Calculated properties

- ordered Hf0.125Zr0.875 in P-6m2: r²SCAN ΔHf 0.01 eV/atom
- TlBe2Zr2 in Cmmm: r²SCAN ΔHf -0.27 eV/atom